Simulation summary

| Crystal | System | Functional | ∠Cl–C–I [degrees] |
|---|---|---|---|
| gaseous CCl2BrI | name: bromodichloroiodomethane | ωB97X-D3(BJ) | 110 |